First-principles data

Al$_3$InP$_4$ (space group P-43m) was studied in GFN1-xTB (tight binding), where its enthalpy of mixing ΔH$_{mix}$ from the F-43m end members AlP and InP equals -133.0 meV atom⁻¹.
AlIn3P4 (space group P-43m) was studied in MS2 (remark: doubtful: it includes the strain energy of another functional's geometry), where its enthalpy of mixing ΔH$_{mix}$ from the F-43m end members AlP and InP equals 10.01 meV atom⁻¹.